{"compound": "AlN", "space_group": "P63mc", "system": "wurtzite structure, in shear on (11-20) along [0001], other stresses relaxed", "method": "r²SCAN", "ΔV/V0 at shear strain γ = 1.4% [%]": 0.0, "ΔV/V0 at shear strain γ = 3.5% [%]": 0.0, "ΔV/V0 at shear strain γ = 7% [%]": -0.1, "ΔV/V0 at shear strain γ = 10.5% [%]": -0.2, "ΔV/V0 at shear strain γ = 14% [%]": -0.3, "ΔV/V0 at shear strain γ = 17.5% [%]": -0.5}
{"compound": "Si", "space_group": "Fd-3m", "system": "ordered alloy with C on 1 of 32 Si sites, neutral Si31C cell of symmetry I-43m, in shear on (111) along [11-2], other stresses relaxed", "method": "r²SCAN", "ΔV/V0 at shear strain γ = 21% [%]": -1.7, "ΔV/V0 at shear strain γ = 24.5% [%]": -2.4, "ΔV/V0 at shear strain γ = 28% [%]": -3.1, "ΔV/V0 at shear strain γ = 31.5% [%]": -4.0, "ΔV/V0 at shear strain γ = 35% [%]": -4.9, "ΔV/V0 at shear strain γ = 38.5% [%]": -6.0}